First-principles data

Formula, Case, Functional, Remark, Shortest bond from adsorbate Mo to surface Mo [Å], Shortest bond from adsorbate Mo to surface Si [Å], Shortest bond from adsorbate Cl to surface Mo [Å], Shortest bond from adsorbate O to surface Si [Å], Longest Mo-Cl bond length within the adsorbate [Å], Longest Mo-O bond length within the adsorbate [Å]
Si-precovered Mo(321) (5.4 Si per nm²) with adsorbed MoO2Cl2, 1.11 nm² cell, rev-vdW-DF2, it may split as it lands, 2.51, 2.92, 2.46, 1.66, 2.46, 1.97